Computed values

| Formula | Symmetry | System | Functional | Remark | Result |
|---|---|---|---|---|---|
| Ba2 Bi1 In1 Se5 | Cmc2$_1$ | (100) slab, Ba2 Bi1 In1 Se5 termination above Ba2 Bi1 In1 Se5 | r2SCAN+rVV10 | - | γ$_{surf}$ 0.7 J/m^2 |
| B1 Ge1 Li1 O4 | I$\bar{4}$ | Pm substituting for Li (PmLi) | r2SCAN with HSE06 band edges | further charges may be stable | luminescence band width at 300 K for capture of a hole by the defect with charge 0 0.81 eV |
| Y$_{0.25}$Bi$_{0.75}$VO$_4$ | I4$_1$/amd | chemically disordered alloy | r²SCAN | - | average Y–O bond length 2.38 angstrom; average Bi–O bond length 2.44 angstrom |
| Cu2MgO3 | Pmmn | neutral Mg vacancy, Mg-rich | r²SCAN | - | unrelaxed defect formation energy 8.14 eV; variation of the total magnetic moment 0.0 Bohr magnetons |
| SrBe3O4 | P-62c | Li on Sr's site, in the growth that favours it most | r2SCAN with HSE06 band edges | further charges may be stable | formation energy with the Fermi level at midgap 0.96 eV |
| stannite copper cadmium tin selenide | - | Sn antisite on the Cu site (SnCu) | r2SCAN with HSE06 band edges | further charges may be stable | luminescence band width at 300 K for capture of a hole by the defect with charge +1 0.20 eV |
| Ba2FeTaO6 | Fm-3m | (100) surface, ending in half a plane of Ba2O2 over FeTaO4 | r2SCAN+U | - | γ$_{surf}$ 1.3 J/m^2 |
| V7O13 | P-1 | - | r2SCAN+U | - | total magnetic moment per atom 0.5 μ_B/atom |
| YSc2Zn | Immm | (112) surface, ending in Sc over YZn | r²SCAN | - | displacement of surface scandium atoms away from the middle of the slab -0.12 angstrom |
| Ag2CuVTe4 | P-42m | (001) surface, ending in half a plane of Cu over 2 Te | r2SCAN+rVV10 | - | γ$_{surf}$ 0.5 J/m^2 |
| W4PCl11 | P1 | - | r2SCAN+U+rVV10 | - | repeat distance per layer in the bulk 6.42 angstrom; minimum interlayer atom–atom distance 3.47 angstrom |
| trigonal yttrium oxide fluoride | - | Mo interstitial ($\mathrm{Mo_{i}}$) | DD-RSH-CAM | further charges may be stable | (3+/2+) level relative to the valence band maximum 3.42 eV; (3+/2+) level's depth below the conduction band minimum 5.11 eV; (2+/+) level relative to the valence band maximum 5.37 eV; (2+/+) level's depth below the conduction band minimum 3.17 eV; (+/0) level relative to the valence band maximum 6.93 eV; (+/0) level's depth below the conduction band minimum 1.61 eV |
| Ag1 Al1 Mg2 Se4 | I$\bar{4}$2m | Al antisite on the Mg site (AlMg) | HSE | - | (+/0) level relative to the valence band maximum 2.86 eV; (+/0) level's depth below the conduction band minimum 0.05 eV |
| Fe$_{1.75}$In$_{0.25}$O$_3$ | R$\bar{3}$c | chemically disordered alloy | r2SCAN+U | - | average Fe–O bond length 2.04 angstrom; average In–O bond length 2.15 angstrom |
| Ag2 Se1 Sn1 Te2 | Cmc2$_1$ | vanadium substituting for Sn, under the most favorable growth conditions for the defect | r2SCAN+rVV10 with HSE06 band edges | - | formation energy with the Fermi level at midgap 0.91 eV |
| CuGaS$_{0.208}$Se$_{1.792}$ | I$\bar{4}$2d | chemically disordered alloy | r²SCAN | - | average Cu–S bond length 2.28 angstrom; average Cu–Se bond length 2.41 angstrom; average Ga–S bond length 2.33 angstrom; average Ga–Se bond length 2.43 angstrom |
| hexagonal yttrium indate | P6$_3$cm | interstitial O ($\mathrm{O_{i}}$), under the most favorable growth conditions for the defect | r2SCAN with HSE06 band edges | - | formation energy with the Fermi level at midgap 2.54 eV |
| monoclinic Sr$_2$CaWO$_6$ | - | Pm substituting for Ca (PmCa) | r2SCAN with HSE06 band edges | further charges may be stable | luminescence band width at 300 K for capture of a hole by the defect with charge 0 0.64 eV |
| Pt1 Sc1 Sn1 | P$\bar{6}$2c | (10$\bar{1}$0) slab, Sc termination above Sc and 2 Pt | r²SCAN | - | work function Φ 3.7 eV |
| As2 O6 Sr1 | P$\bar{3}$1m | F substituting for O (FO) | HSE | further charges may be stable | (+/-) level relative to the valence band maximum 4.47 eV; (+/-) level's depth below the conduction band minimum 1.12 eV |
| Cu1 Nb1 Rh1 Ru1 | Pmmm | - | r²SCAN | - | Nb–Ru nearest-neighbor distance 2.65 angstrom; Rh–Cu nearest-neighbor distance 2.65 angstrom |
| Ag1 Cd2 In1 S4 | I$\bar{4}$2m | Sn substituting for In (SnIn) | HSE | further charges may be stable | (+/0) level relative to the valence band maximum 1.74 eV; (+/0) level's depth below the conduction band minimum 0.03 eV |
| zinc telluride | F$\bar{4}$3m | N-vacancy pair (NTe–VZn) | HSE | N_Te–v_Zn(+1) can rearrange into a lower defect; the host may rearrange around N_Te–v_Zn(+1); N_Te–v_Zn can rearrange into a lower defect | binding energy E$_b$ for $\mathrm{N_{Te}}^{-}$ + $\mathrm{V_{Zn}}^{0}$ + 2 h⁺ -> ($\mathrm{N_{Te}}$-$\mathrm{V_{Zn}}$)$^{+}$ (energy released on pairing) 0.57 eV |
| Cu7 Mn1 | Fm$\bar{3}$m | dilute solid solution of silicon | r²SCAN | it replaces Mn | solution enthalpy at the solid solubility limit 0.09 eV; solute-induced volume change -3.1 Å³ per solute atom |
| hafnon (hafnium(IV) silicate) | - | P substituting for Si (PSi) | HSE | some electrons of P_Si(-5) may be the host's own; P_Si(-5) may not be converged | μ$_{spin}$(q = -5) 0 Bohr magnetons |
| o-hafnium(IV) oxide | Pca2$_1$ | Sr-Y pair (SrHf–YHf) | r²SCAN | - | (0/-) level relative to the valence band maximum 0.25 eV; (-/3-) level relative to the valence band maximum 0.60 eV |
| Cu3 Mo2 O9 | P$\bar{1}$ | (010) slab, O termination above O and Mo, from the bulk band edges | r²SCAN | - | E$_{vac}$ − E$_{CBM}$ 6.7 eV |
| chalcopyrite MgSnAs$_2$ | - | Sn vacancy (VSn) | r2SCAN+rVV10 with HSE06 band edges | further charges may be stable | number of unpaired spins in charge state +2 0.00; number of unpaired spins in charge state +1 1; number of unpaired spins in charge state 0 0.00 |
| In1 Rh2 Y2 | Immm | (112) slab, Rh termination above Y | r²SCAN | - | displacement of surface rhodium atoms away from the middle of the slab -0.44 angstrom |
| Ca4 Ni2 Zn3 | C2/m | (010) slab, Ca4 Ni2 Zn3 termination above Ca4 Ni2 Zn3 | r²SCAN | - | displacement of surface calcium atoms away from the middle of the slab 0.16 angstrom; displacement of surface nickel atoms away from the middle of the slab -0.29 angstrom; displacement of surface zinc atoms away from the middle of the slab -0.15 angstrom |
| Ti2OF5 | I4/mmm | - | r²SCAN | - | Ti–O nearest-neighbor distance 1.79 angstrom; Ti–F nearest-neighbor distance 1.95 angstrom |
| CaAl2SiO6 | Cc | Ca vacancy | DD-RSH-CAM | - | (2+/+) level relative to the valence band maximum 2.03 eV; (2+/+) level's depth below the conduction band minimum 6.68 eV; (+/-) level relative to the valence band maximum 2.17 eV; (+/-) level's depth below the conduction band minimum 6.54 eV; (-/2-) level relative to the valence band maximum 3.55 eV; (-/2-) level's depth below the conduction band minimum 5.17 eV |